We ran HSE06 with spin-orbit coupling on Hf2GaSb3 (P-4m2) and found that its decrease in the HSE06 bandgap on including SOC is 0.00 eV and its HSE06 band gap without SOC is 0.00 eV.